First-principles data

At the DFT (r2SCAN) level, CaCd3 (Pm-3m) shows a V/N of 24.6 Å³ per atom.
According to DFT-LDA, tetragonal Ta2CrIr (P4/mmm, no. 123) has a V/N of 14.7 Å³ per atom.
According to BEEF-vdW, monoclinic Ga2NP (Cm, no. 8) has a V/N of 16.3 Å³ per atom.
According to hybrid DFT (HSE06), tetragonal ZrNbGe2Sb2 (P4mm, no. 99) (-3% biaxial strain in the (001) plane) has a V/N of 19.0 Å³ per atom.